Calculated properties

Calculations on NaBiS2 [R-3m] with PBE yield a crystallographic density Dx of 5.008 g/cc, a mean nearest-neighbor separation of 2.882 Å, a lattice constant a of 4.074 Å, a unit-cell edge length c of 20.49 Å and a minimum pair distance r_min around Bi sites of 2.856 Å. With PBEsol, we obtain for TiAuAg2 [P4/mmm, #123] a crystallographic density Dx of 11.38 g/cc, a mean nearest-neighbor separation of 2.801 Å, a lattice constant a of 3.366 Å, a unit-cell edge length c of 5.930 Å and a mean bond length between the Ag site and its 14 nearest neighbours of 2.988 Å. Calculations on ordered LiGa0.5Al0.5O2 [P-3m1, #164] with PBEsol yield a crystallographic density Dx of 3.516 g/cc, a mean nearest-neighbor separation of 1.813 Å, a lattice constant a of 2.932 Å, a unit-cell edge length c of 11.08 Å and a mean bond length between the Li site and its 2 nearest neighbours of 1.760 Å. With rev-vdW-DF2, we obtain for ordered VW0.5Mo0.5Te4 [P-6m2, #187] a crystallographic density Dx of 7.697 g/cc, a mean nearest-neighbor separation of 2.717 Å, a lattice constant a of 3.558 Å, a unit-cell edge length c of 27.59 Å and a mean bond length between the Te site and its 3 nearest neighbours of 2.717 Å. Calculations on Fe15Co [Pm-3m, #221] (+2% uniaxial strain along [001]) with PBEsol yield a crystallographic density Dx of 8.447 g/cc, a mean nearest-neighbor separation of 2.426 Å, a minimum distance from Fe to its nearest neighbors of 2.425 Å, a distance from Fe to its farthest first-shell neighbor of 2.432 Å and an average lateral strain of -0.657 %. Calculations on Sn3CdS4 [C2/m, #12] with rev-vdW-DF2 yield a crystallographic density Dx of 5.175 g/cc, a mean nearest-neighbor separation of 2.608 Å, a lattice constant a of 5.709 Å, a lattice parameter b of 5.653 Å, a unit-cell edge length c of 23.89 Å and a ∠(a, c) of the conventional cell of 96.59 °. Calculations on SnSi2 [Fm-3m] with PBE yield a crystallographic density Dx of 4.121 g/cc, a mean nearest-neighbor separation of 2.839 Å, a lattice constant a of 6.556 Å and a minimum pair distance r_min around Sn sites of 2.839 Å. Calculations on CSi5 [Imm2, #44] with PBEsol yield a crystallographic density Dx of 2.594 g/cc, a mean nearest-neighbor separation of 2.061 Å, a lattice constant a of 3.542 Å, a lattice parameter b of 10.82 Å, a unit-cell edge length c of 5.093 Å and a mean bond length between the C site and its 4 nearest neighbours of 1.967 Å. Calculations on GaAlSe3 [R-3c, #167] with PBEsol yield a crystallographic density Dx of 5.165 g/cc, a mean nearest-neighbor separation of 2.395 Å, a lattice constant a of 6.475 Å, a unit-cell edge length c of 17.73 Å and a mean bond length between the Se site and its 3 nearest neighbours of 2.479 Å. Calculations on Ge3As4 [P31c, #159] with PBEsol yield a crystallographic density Dx of 5.055 g/cc, a mean nearest-neighbor separation of 2.468 Å, a lattice constant a of 10.32 Å, a unit-cell edge length c of 7.380 Å and an average first-shell bond length around the As site of 2.571 Å. Calculations on ordered Mg0.5Cd0.5O [P4/mmm, #123] with PBEsol yield a crystallographic density Dx of 6.082 g/cc, a mean nearest-neighbor separation of 2.258 Å, a lattice constant a of 3.193 Å, a unit-cell edge length c of 4.517 Å and a mean bond length between the Mg site and its 6 nearest neighbours of 2.258 Å. Calculations on BiAgO2 [P63/mmc] with PBE yield a crystallographic density Dx of 7.642 g/cc, a mean nearest-neighbor separation of 2.158 Å, a lattice constant a of 3.696 Å, a unit-cell edge length c of 12.81 Å and a mean bond length between the Bi site and its 6 nearest neighbours of 2.415 Å. Calculations on wurtzite ZnTe [P63mc] with PBEsol yield a crystallographic density Dx of 5.761 g/cc, a mean nearest-neighbor separation of 2.623 Å, a lattice constant a of 4.273 Å, a unit-cell edge length c of 7.035 Å and a mean bond length between the Te site and its 4 nearest neighbours of 2.624 Å. In experiments on ZnTe (P63mc), a = 4.31, c = 7.09 Å (hexagonal high-temperature form, high-temperature form, above 430 C). In experiments on ZnTe (F-43m), the density is 5.636 g/cm³ (300 K). With PBEsol, we obtain for HfFe2 [Fd-3m, #227] a crystallographic density Dx of 11.70 g/cc, a mean nearest-neighbor separation of 2.582 Å, a lattice constant a of 6.906 Å and a mean bond length between the Hf site and its 16 nearest neighbours of 2.895 Å. In experiments on it, a = 7.028 Å (C15, 298 K). Calculations on ordered CdSn0.5Si0.5N2 [Pc, #7] with PBE yield a crystallographic density Dx of 6.319 g/cc, a mean nearest-neighbor separation of 1.964 Å, a lattice constant a of 5.572 Å, a lattice parameter b of 7.054 Å, a unit-cell edge length c of 5.718 Å and a ∠(a, c) of the conventional cell of 90.02 °. Calculations on Sn2GeC [Pm, #6] with PBE yield a crystallographic density Dx of 6.051 g/cc, a mean nearest-neighbor separation of 2.210 Å, a lattice constant a of 6.489 Å, a lattice parameter b of 3.627 Å, a unit-cell edge length c of 11.37 Å and a ∠(a, c) of the conventional cell of 97.61 °. With r2SCAN, we obtain for cubic BAs a crystallographic density Dx of 5.202 g/cc, a mean nearest-neighbor separation of 2.071 Å, a lattice constant a of 4.784 Å and a mean bond length between the As site and its 4 nearest neighbours of 2.071 Å. Measurements on it find a density of 5.22 g/cm³ and a = 4.777 Å. With PBE, we obtain for ZrTaSi2 [Cmmm, #65] a crystallographic density Dx of 8.059 g/cc, a mean nearest-neighbor separation of 2.645 Å, a lattice constant a of 3.732 Å, a lattice parameter b of 4.746 Å, a unit-cell edge length c of 7.641 Å and a mean bond length between the Zr site and its 12 nearest neighbours of 2.945 Å. Calculations on Au2ZnSnS4 [I-42m] with r2SCAN yield a crystallographic density Dx of 6.489 g/cc, a mean nearest-neighbor separation of 2.405 Å, a lattice constant a of 5.534 Å, a unit-cell edge length c of 11.80 Å and a mean bond length between the S site and its 4 nearest neighbours of 2.452 Å. With PBEsol, we obtain for AgNiCu2 [P4mm] a crystallographic density Dx of 9.818 g/cc, a mean nearest-neighbor separation of 2.500 Å, a lattice constant a of 2.686 Å, a unit-cell edge length c of 6.883 Å and a mean bond length between the Ag site and its 12 nearest neighbours of 2.681 Å. With r2SCAN, we obtain for Ta3NbS10 [Pmm2] a crystallographic density Dx of 5.017 g/cc, a mean nearest-neighbor separation of 2.347 Å, a lattice constant a of 4.680 Å, a lattice parameter b of 8.937 Å, a unit-cell edge length c of 7.568 Å and an average first-shell bond length around the S site of 2.422 Å. Calculations on Sn2ZnO3 [Immm] with PBE yield a crystallographic density Dx of 6.035 g/cc, a mean nearest-neighbor separation of 2.156 Å, a lattice constant a of 3.138 Å, a lattice parameter b of 4.340 Å, a unit-cell edge length c of 14.17 Å and a mean bond length between the Sn site and its 6 nearest neighbours of 2.602 Å. Calculations on Bi4SSe3I4 [Pm, #6] with PBE+D3(BJ) yield a crystallographic density Dx of 7.101 g/cc, a mean nearest-neighbor separation of 2.892 Å, a lattice constant a of 8.616 Å, a lattice parameter b of 4.193 Å, a unit-cell edge length c of 10.44 Å and a ∠(a, c) of the conventional cell of 90.64 °. With PBEsol, we obtain for WSb2 [Pnnm] a crystallographic density Dx of 10.49 g/cc, a mean nearest-neighbor separation of 2.743 Å, a lattice constant a of 6.441 Å, a lattice parameter b of 6.985 Å, a unit-cell edge length c of 3.008 Å and a mean bond length between the W site and its 6 nearest neighbours of 2.753 Å. With PBEsol, we obtain for PbSb [P-6m2, #187] a crystallographic density Dx of 9.776 g/cc, a mean nearest-neighbor separation of 3.335 Å, a lattice constant a of 3.335 Å, a unit-cell edge length c of 5.801 Å and a mean bond length between the Sb site and its 12 nearest neighbours of 3.408 Å. With PBEsol, we obtain for CsCl-type TlI a crystallographic density Dx of 7.779 g/cc, a mean nearest-neighbor separation of 3.581 Å, a lattice constant a of 4.135 Å and a mean bond length between the I site and its 8 nearest neighbours of 3.581 Å. When TlI (Pm-3m) is measured, the density is 7.37 g/cm³ (high-temperature cubic, powder, 293 K, X-ray density, X-ray diffraction) and a = 4.2 Å (CsCl type, 298 K). With PBE, we obtain for ordered Ba0.5Ca0.5TiO3 [P4/mmm, #123] a crystallographic density Dx of 4.932 g/cc, a mean nearest-neighbor separation of 2.140 Å, a lattice constant a of 5.609 Å, a unit-cell edge length c of 3.950 Å and a mean bond length between the Ca site and its 12 nearest neighbours of 2.777 Å. Calculations on GePb2C2 [R3m, #160] with rVV10 yield a crystallographic density Dx of 7.549 g/cc, a mean nearest-neighbor separation of 2.116 Å, a lattice constant a of 3.893 Å, a unit-cell edge length c of 51.38 Å and an average first-shell bond length around the Pb site of 2.485 Å. With PBE, we obtain for LiAuO [Fddd, #70] a crystallographic density Dx of 9.147 g/cc, a mean nearest-neighbor separation of 2.010 Å, a lattice constant a of 7.573 Å, a lattice parameter b of 8.597 Å, a unit-cell edge length c of 9.811 Å and a mean bond length between the O site and its 6 nearest neighbours of 2.185 Å. Calculations on InS [C2/m] with PBE+D3(BJ) yield a crystallographic density Dx of 5.333 g/cc, a mean nearest-neighbor separation of 2.549 Å, a lattice constant a of 11.65 Å, a lattice parameter b of 3.962 Å, a unit-cell edge length c of 4.244 Å and a ∠(a, c) of the conventional cell of 111.0 °. As measured, InS (Pnnm) has a density of 5.18 g/cm³. With PBE, we obtain for Ti4AlN5 [C2/m, #12] a crystallographic density Dx of 5.101 g/cc, a mean nearest-neighbor separation of 2.067 Å, a lattice constant a of 9.908 Å, a lattice parameter b of 2.967 Å, a unit-cell edge length c of 7.330 Å and a ∠(a, c) of the conventional cell of 119.4 °. With PBEsol, we obtain for ordered Ti0.5Hf0.5O2 [F-43m, #216] a crystallographic density Dx of 2.992 g/cc, a mean nearest-neighbor separation of 1.828 Å, a lattice constant a of 8.638 Å and a mean bond length between the Hf site and its 4 nearest neighbours of 1.933 Å. In experiments on Ti0.5Hf0.5O2 (Pbcn), the density is 7.21 g/cm³.